crystal; system; functional; remark; result
bare (110) face of tungsten; "reaction [C4H9N]H* + HfCp(NMe2)3 → [C4H9N]Hf(C5H5)(NMe2)2* + HNMe2 (HfCp(NMe2)3 = (cyclopentadienyl)tris(dimethylamido)hafnium) at a full inhibitor layer of butylamine (bound by BuNH2 → C4H10N* + ½ H2; 6.1 per nm²), 1.48 nm² surface unit cell, gas-phase pressure of 10 Pa"; transition-state theory on r2SCAN+rVV10; "not checked against measurements; from a constrained structure, not a true saddle; the final products' energy is unknown; with estimated vibrations"; "log10 of the net turnover frequency in s⁻¹ at 150 °C, neglecting competing reactions -145.4; log10 of the net turnover frequency in s⁻¹ at 250 °C, neglecting competing reactions -119.0; log10 of the net turnover frequency in s⁻¹ at 350 °C, neglecting competing reactions -101.0"
bare (111) face of copper; "reaction [C5H7O2]* + HfCpCl3 → Cl* + [C5H7O2]Hf(C5H5)Cl2* (HfCpCl3 = trichloro(cyclopentadienyl)hafnium) at a full inhibitor layer of acetylacetone (enol) (bound by Hacac → C5H7O2* + ½ H2; 2.7 per nm²), 1.48 nm² surface unit cell, gas-phase pressure of 10 Pa"; transition-state theory on r2SCAN+rVV10; "not checked against measurements; a product has no bond to the surface, and might desorb; from a constrained structure, not a true saddle; the top may be a constrained point on the way into the layer; with estimated vibrations"; "log10 of the net turnover frequency in s⁻¹ at 150 °C, neglecting competing reactions -2.2; log10 of the net turnover frequency in s⁻¹ at 250 °C, neglecting competing reactions -2.1; log10 of the net turnover frequency in s⁻¹ at 350 °C, neglecting competing reactions -2.1"
methylated amorphous SiO2 (a model of SiOCH), with 2.8 Si-CH3 and 1.4 OH per nm²; "reaction Si(nBu)(OH)3 → C4H11O3Si* + H* (by O-H scission, opening one of the surface's Si-O bonds; Si(nBu)(OH)3 = butyltrihydroxysilane), 1.45 nm² cell, gas at 10 Pa"; transition-state theory on r2SCAN+rVV10; "this method missed its lab check on sticking probabilities; one patch of a glass that a learned potential made; the product can fall back, so it assumes a further step that takes 1 s; the slab may have a lower form"; "log10 of the net turnover frequency in s⁻¹ at 150 °C, neglecting competing reactions -0.1; log10 of the net turnover frequency in s⁻¹ at 250 °C, neglecting competing reactions -1.8; log10 of the net turnover frequency in s⁻¹ at 350 °C, neglecting competing reactions -4.0; log10 of the net turnover frequency in s⁻¹ at 450 °C, neglecting competing reactions -5.5"
a-Al2O3 with an OH site density of 7.2 sites/nm²; "reaction [C2H3O2]* + Mo(PhEt)2 → [C2H3O2]Mo(PhEt)* + PhEt (Mo(PhEt)2 = bis(ethylbenzene)molybdenum) at a full inhibitor layer of acetic acid (bound by AcOH + OH* → C2H3O2* + H2O; 5.4 per nm²), 1.11 nm² surface unit cell, gas-phase pressure of 10 Pa"; transition-state theory on optB88-vdW//r2SCAN+rVV10; "not checked against measurements; an unconfirmed saddle; one patch of a glass that a learned potential made; the reference layer relaxed to a lower form; the slab has a lower form; with estimated vibrations"; "log10 of the net turnover frequency in s⁻¹ at 150 °C, neglecting competing reactions -7.9; log10 of the net turnover frequency in s⁻¹ at 250 °C, neglecting competing reactions -6.2; log10 of the net turnover frequency in s⁻¹ at 350 °C, neglecting competing reactions -5.3"
a-Si3N4 with 4.3 NH2/nm² and 4.3 NH/nm²; "reaction [C5H7O2]* + Mo(C6H6)2 → [C5H7O2]Mo(C6H6)* + C6H6 at a full inhibitor layer of acetylacetone (enol) (bound by Hacac + NH2* → C5H7O2* + NH3; 3.4 per nm²), less one molecule per cell,, 1.16 nm² surface unit cell, gas-phase pressure of 10 Pa"; transition-state theory on optB88-vdW//r2SCAN+rVV10; "not checked against measurements; a structure isn't fully relaxed; from a constrained structure, not a true saddle; its edge-sharing tetrahedra may be unusually reactive; one patch of a glass that a learned potential made; the slab has a lower form; with estimated vibrations"; "log10 of the net turnover frequency in s⁻¹ at 150 °C, neglecting competing reactions -4.7; log10 of the net turnover frequency in s⁻¹ at 250 °C, neglecting competing reactions -3.8; log10 of the net turnover frequency in s⁻¹ at 350 °C, neglecting competing reactions -3.2"
amorphous HfO2 with 6.7 OH per nm²; "reaction O-H* + Ru(EtCp)2 → O-Ru(EtCp)* + EtCpH (Ru(EtCp)2 = bis(ethylcyclopentadienyl)ruthenium) at a full inhibitor layer of trimethoxy(propyl)silane (bound by Si(nPr)(OMe)3 + H* → SiC5H13O2* + CH4O; 2.5 per nm²), 1.19 nm² cell, gas at 10 Pa"; transition-state theory on r2SCAN+rVV10; "not checked against measurements; from a constrained structure, not a true saddle; one patch of a glass that a learned potential made; the final products' energy is unknown; with estimated vibrations"; "log10 of the net turnover frequency in s⁻¹ at 150 °C, neglecting competing reactions -49.1; log10 of the net turnover frequency in s⁻¹ at 250 °C, neglecting competing reactions -40.0; log10 of the net turnover frequency in s⁻¹ at 350 °C, neglecting competing reactions -33.9"
bare Ru(0001); "reaction Hf(NMe2)4 → Hf(NMe2)3* + NMe2* (Hf(NMe2)4 = tetrakis(dimethylamido)hafnium) at a full inhibitor layer of ethanethiol (bound by EtSH → C2H5S* + ½ H2; 6.3 per nm²), less one molecule per cell,, 1.57 nm² cell, gas at 10 Pa"; transition-state theory on r2SCAN+rVV10; "not checked against measurements; a structure isn't fully relaxed; from a constrained structure, not a true saddle; the final products' energy is unknown; the inhibitors move aside, over an unknown barrier; with estimated vibrations"; "log10 of the net turnover frequency in s⁻¹ at 150 °C, neglecting competing reactions -38.5; log10 of the net turnover frequency in s⁻¹ at 250 °C, neglecting competing reactions -32.4; log10 of the net turnover frequency in s⁻¹ at 350 °C, neglecting competing reactions -28.3"
amorphous MoO3 with 4.1 OH per nm² (a model of molybdenum's native oxide); "reaction Ru(C6H6)(chd) → C12H13Ru* + H* (by C-H scission; Ru(C6H6)(chd) = (benzene)(1,3-cyclohexadiene)ruthenium), 1.46 nm² cell, gas at 10 Pa"; transition-state theory on optB88-vdW//r2SCAN+rVV10; "r2SCAN+rVV10 missed its lab check on sticking probabilities; a by-product's leaving isn't counted; a lower path may exist; an upper limit; its electronic state is in doubt; one patch of a glass that a learned potential made; the product can fall back, so it assumes a further step that takes 1 s; with estimated vibrations"; "log10 of the net turnover frequency in s⁻¹ at 150 °C, neglecting competing reactions -9.8; log10 of the net turnover frequency in s⁻¹ at 250 °C, neglecting competing reactions -8.0; log10 of the net turnover frequency in s⁻¹ at 350 °C, neglecting competing reactions -7.2; log10 of the net turnover frequency in s⁻¹ at 450 °C, neglecting competing reactions -8.0"
bare (110) face of molybdenum; "reaction SiH3(NiPr2) → SiH2(NiPr2)* + H* (SiH3(NiPr2) = (diisopropylamino)silane) at a full inhibitor layer of (dimethylamino)trimethylsilane (bound by SiMe3(NMe2) → SiC5H14N* + ½ H2; 2.0 per nm²), less one molecule per cell,, 1.54 nm² surface unit cell, gas-phase pressure of 10 Pa"; transition-state theory on r2SCAN+rVV10; "not checked against measurements; an upper limit; other bonds change too; with estimated vibrations"; "log10 of the net turnover frequency in s⁻¹ at 150 °C, neglecting competing reactions 4.3; log10 of the net turnover frequency in s⁻¹ at 250 °C, neglecting competing reactions 4.3; log10 of the net turnover frequency in s⁻¹ at 350 °C, neglecting competing reactions 4.3"
bare TiN(100); "reaction [CHO2]* + MoO2Cl2 → Cl* + [CHO2]MoO2Cl* at a full inhibitor layer of HCOOH (bound by HCOOH → CHO2* + ½ H2; 5.6 per nm²), less one molecule per cell,, 1.78 nm² cell, gas at 10 Pa"; transition-state theory on rev-vdW-DF2//r2SCAN+rVV10; "not checked against measurements; the product can fall back, so it assumes a further step that takes 1 s; with estimated vibrations"; "log10 of the net turnover frequency in s⁻¹ at 250 °C, neglecting competing reactions -5.6; log10 of the net turnover frequency in s⁻¹ at 400 °C, neglecting competing reactions -7.4; log10 of the net turnover frequency in s⁻¹ at 550 °C, neglecting competing reactions -8.6"